[r2SCAN molecular dynamics] Cl/SiO₂(101) (α-cristobalite, Cl coverage 4.9 nm⁻²), recoil ejection of SiCl from the surface, kick along the outward normal to the group SiCl as a whole, which has 3 Si-O bonds to the surface and whose Si lies 1.88 Å below the highest atom, 1.63 nm² cell at 0 K, one trajectory after a recoil of 39.05 eV: net spin moment inside the atomic spheres of the SiCl at 4.97 fs = 0.00 μ_B, net spin moment inside the atomic spheres of the SiCl at 10.02 fs = 0.00 μ_B, net spin moment inside the atomic spheres of the SiCl at 15.19 fs = 0.36 μ_B, net spin moment inside the atomic spheres of the SiCl at 21.38 fs = 0.15 μ_B, net spin moment inside the atomic spheres of the SiCl at 27.75 fs = 0.01 μ_B, net spin moment inside the atomic spheres of the SiCl at 33.41 fs = 0.00 μ_B